Simulation summary

Crystal	Space group	Functional	Remark	Alloy formation energy referenced to the Fm-3m phases of zirconium and aluminum [meV per atom]
ZrAl	P4/mmm	PET-MAD-S 1.6 (machine-learned potential)	doubtful: the cell and its end members may not have kept one structure	-524.2